Simulation summary

When H out-diffusion at the Mo(100) surface (H coverage 1.3 nm⁻², lowest-energy subsurface site (depth ≤ 2.15 Å) → lowest-energy adsorption site) is calculated with BEEF-vdW on rescaled rev-vdW-DF2 geometries (remark: the same calculation in rev-vdW-DF2 missed its lab check), the overall barrier (without zero-point energy) is 0.12 eV.